DFT results

TbPdGe2 (space group Immm, no. 71) was studied in r2SCAN meta-GGA, where its interband ε2 at 3 eV equals 14 and its interband ε2 at 5 eV equals 9.3.
Sr3Ir2Sb3 (space group Cmcm) was studied in r2SCAN+rVV10, where its interband ε2 at 3 eV equals 8.2 and its interband ε2 at 5 eV equals 7.0.